compound	space group	theory	bulk modulus [GPa]
Ta<sub>3</sub>Ge<sub>2</sub>	P4/mbm, No. 127	r²SCAN	204